r2SCAN run on Na3Sc(BO3)2 in P21/c finished: electronic permittivity = 2.88, lowest optical vibration at Γ = 54 cm⁻¹, highest vibration at Γ, with the longitudinal shift = 1405 cm⁻¹, mean frequency of the polar vibrations = 184 cm⁻¹
r2SCAN run on Li2WO4 in I-4 finished: magnetic moment = 0.00 μB per atom
HSE06 run on rhombohedral Ca4RbP3 in #166 finished: computed band gap = 1.84 eV
HSE06 run on In3PO4 in P63 finished: computed band gap = 0.86 eV
r2SCAN run on monoclinic Sn2BiNaTe4 in #12 finished: magnetic moment = 0.00 μB per atom
r2SCAN run on Ar2BiScF6 in Fm-3m finished: static dielectric constant = 12.5
r2SCAN run on monoclinic Nb2NaRbO6 in #6 finished: formation energy = -2.71 eV per atom
r2SCAN+rVV10 with independent particles and HSE06's gap run on CsZnAs in P63/mmc finished: electronic permittivity by independent particles = 8.01, spread of the onset of absorption between polarisations = 0.99 eV, limiting solar efficiency of a film 500 nm thick = 30.9 %, absorption coefficient at 589 nm = 15.47 per μm
r2SCAN, from the Fermi surface run on V-phase AlSc2Si2 finished: mean plasma frequency = 3.31 eV
r2SCAN run on trigonal Zn2MgN2 in #164 finished: density = 5.60 g/cm³, cohesive energy = 3.17 eV/atom
r2SCAN run on Po2TeO6 in P-3m1 finished: volume = 13.2 Å³ per atom
HSE06 run on MoSBr in F-43m finished: computed band gap = 1.79 eV